DFT results

formula & symmetry & case & functional & result \\
\hline
C15 uranium dialuminide & - & uniaxial [001] strain of +3% & DFT-PBEsol & volume 19 Å³/atom \\
rhombohedral RbCd$_4$P$_2$Sb & R$\bar{3}$m & - & mBEEF & calculated E$_{gap}$ 0.1 eV \\